LiMnCrF6 (P42nm, No. 102); r2SCAN+U; maximum magnetic moment on an individual atom 4.24 μ_B; Js 0.00 T; magnetic energy difference ΔE = E_other − EFM (lowest-energy other order) -1 meV per magnetic atom; vs measured: LiMnCrF6 (phase not stated): saturation moment per atom = 0.456 μB (4.2 K)
Ba2Eu2Bi2O (I4/mmm, No. 139); r2SCAN+rVV10 (remark: the magnetic order is undecided); maximum magnetic moment on an individual atom 6.69 μ_B; Js 0.72 T; modulus of the electron spin polarization P(EF) 68 %; magnetic energy difference ΔE = E_other − EFM (lowest-energy other order) 0.0 meV per magnetic atom
Mn2AsCl (P-3m1, No. 164); r2SCAN+U+rVV10; maximum magnetic moment on an individual atom 4.30 μ_B; Js 0.00 T; modulus of the electron spin polarization P(EF) 0.0 %; magnetic energy difference ΔE = E_other − EFM (lowest-energy other order) -105.3 meV per magnetic atom
Ba2CuO3 (Immm, No. 71); DFT (r2SCAN); maximum magnetic moment on an individual atom 0.41 μ_B; Js 0.00 T; magnetic energy difference ΔE = E_other − EFM (lowest-energy other order) -50 meV per magnetic atom